{"formula": "Sc3MgZn2", "sg": "P4/mmm", "xc": "r²SCAN", "V_zz(Mg) [×10²¹ V/m²]": 0.11, "asymmetry parameter η of the Mg EFG tensor": 0.00, "Mg NQCC (absolute value) [MHz]": 0.518, "highest Mg NQR frequency [MHz]": 0.156, "V_zz(Zn) [×10²¹ V/m²]": -0.18, "asymmetry parameter η of the Zn EFG tensor": 0.00}